crystal & space group & system & functional & remark & surface energy [J/m²] \\
\hline
TiAuAl & I4mm & (1 1 0)-oriented surface, 8.3 Å thick film & WC & doubtful: it includes the strain energy of another functional's geometry & 1.61 \\
CdHg$_2$SeO$_6$ & P-1 & (0 0 1)-oriented surface, 13.9 Å thick film & HSEsol & doubtful: it includes the strain energy of another functional's geometry & 0.27 \\